Computed values

Compound & Symmetry & Functional & Result \\
\hline
AgSc3Zr2 & P4/mmm & r²SCAN & elastic shear modulus 33.7 GPa; E 87.7 GPa; Poisson ratio 0.30; theoretical density 5.23 g/cm³; bulk modulus of elasticity 74.5 GPa; universal anisotropy 0.87 \\
B2C2Ca & P4/mbm & r²SCAN & volume per atom 10.7 Å³/atom \\
AuO6Pt3 & Cmmm & r²SCAN & N(EF) 0.15 per eV per atom \\
Br12Mo2W & P-31m & r²SCAN+U+rVV10 & net magnetization 0.00 μ_B/atom \\